First-principles data

oxygen vacancy with 2 neighboring O replaced by 2 N near the interface between amorphous SiO2 and amorphous InGaZnO4 (model 2), 1.3 Å into the amorphous InGaZnO4 from interface 2 by TASK (remark: one site in one model; a metastable level in HSE06; a nearby site is lower; a lower state of another sort isn't counted; the defect moves or rebonds away from this site; includes a wider rearrangement of the stack; an unsure charge correction; a broken-symmetry spin state; the same calculation in HSE06 missed its lab check) => E(+5/+4) − EV, with EV of amorphous InGaZnO4 1.34 eV, E(+4/+3) − EV, with EV of amorphous InGaZnO4 1.10 eV
Br/ZrN(100) with 7.2 Br atoms nm⁻² adsorbed on the originally clean surface, reaction HBr(g) → Br(surface) + 1/2 H2(g), 0.84 nm² cell by RPBE//r²SCAN+rVV10 (remark: not checked against measurements) => average reaction energy from zero to this coverage -1.42 eV
vanadium aluminum carbide [P63/mmc], vacancy-mediated platinum diffusion, on Al's site, paired with a vacancy of Al by optB86b-vdW on r²SCAN geometries (remark: not checked against measurements; activation energies built on it missed their lab check) => migration barrier within the (001) plane 0.92 eV, E_saddle,max (solute hops) − E_min (solute–vacancy pair) 0.92 eV
Al(CH3)2Cp adsorbed on Al/Cu-terminated η2-CuAl(001) (axes b < c < a) by rev-vdW-DF2 (remark: this method missed its lab check on binding energies) => ΔG_ads (harmonic approximation, 200 °C, 10 Pa) -0.11 eV, ΔG_ads (harmonic approximation, 300 °C, 10 Pa) 0.18 eV, ΔG_ads (harmonic approximation, 400 °C, 10 Pa) 0.47 eV
(501) tungsten surface [Im-3m], unreconstructed, vicinal to (100) by RPBE on rescaled PBEsol geometries (remark: not checked against measurements) => surface energy 3.7 J m⁻²; vs experiment: W (Im-3m): mean surface energy = 2.8 J/m² (crystal-vapor)
Si-Si cleavage reaction between F⁻(aq) and the Si(SiH3)F2-SiH3 cluster model of silicon, 6 further explicit waters, etchant at 1 mol/L, an alternative to the lowest path found, associative path by PBE0-D3(BJ)/SMD//B3LYP-D4 (remark: this method missed its lab check) => ΔG‡(25 °C, largest rise from reactants or any earlier minimum) 63.7 kJ mol⁻¹
β-Ga2O3 [C2/m], Be on Ga's site next to Si on Ga's site, charge 0, on the Ga site with 4 O at 1.84 to 1.87 Å by r2SCAN meta-GGA (remark: such values missed their lab check, which had only other elements) => Ga 2p XPS binding energy shift from the pristine host (initial-state approximation, one atom 4.5 Å away from the defect center) 0.31 eV
Si on N's site near the interface of Si3N4 on the polar faces of GaN, 3.9 Å into the GaN from interface 1, the Ga face, (0001), of GaN against Si3N4 by HSE06 hybrid DFT (remark: one site in one model; a metastable level; this method missed its lab check) => Fermi level position above the GaN VBM where the stable charge state changes between 0 and -1 1.89 eV
amorphous ternary oxide containing indium and gallium in a mole ratio of 1 to 1, O atom (neighbours Ga at 1.89 Å (which has 5 O), Ga at 1.89 Å (4 O), In at 2.10 Å (5 O)), defect-free, quenched sample 6, 1 eV broadening, energy scale calibrated to ZnO's measured peak by LAK with a full core hole on r²SCAN geometries (remark: such values missed their lab check; a learned potential made the glass) => O K-edge absorption onset at a cross section of 0.25 Mb 531.85 eV, O K-edge absorption centroid position in the 528–548 eV window 538.55 eV, photon energy of the 1st of 2 absorption maxima at the oxygen K edge 534.5 eV, energy of the 2nd of 2 maxima in the oxygen K-edge X-ray absorption spectrum 538.4 eV
TaN [P-6m2], Na migration by the vacancy mechanism, on Ta's site, paired with a vacancy of Ta by PBEsol on r²SCAN geometries (remark: not checked against measurements; a structure wasn't relaxed in its final electronic state) => solute–vacancy binding enthalpy at 0 K (positive when the pair is bound) 0.84 eV
α-cristobalite SiO2(101) slab with single (Q3) silanols at a coverage of 4.9 nm⁻², Sb atom (in C8H24GeO2SbSi2; bonded to Ge and 2 Si) of the adsorbed product of the step O-Ge(OMe)3* + Sb(SiMe3)3 → O-Ge(OMe)2(Sb(SiMe3)2)* + SiMe3(OMe) (earlier: Ge(OMe)4 binds at O-H and loses OMe as MeOH), coverage 0.61 per nm² by HSE06 ΔSCF on r²SCAN+rVV10 geometries (remark: not checked against measurements; the product may have lower forms; less sure, as electrons probably drifted into a level that the hole pulls down) => core-level Sb 3d5/2 binding-energy shift (relative to Sb bonded to 3 Si in gaseous Sb(SiMe3)3) 1.09 eV
Ta self-diffusion along the Σ5 (210)[001] symmetric tilt grain boundary in bcc Ta by r2SCAN meta-GGA (remark: this method missed its lab check) => energy of formation of a Ta vacancy 0.92 eV, Ta self-interstitial atom formation energy 0.94 eV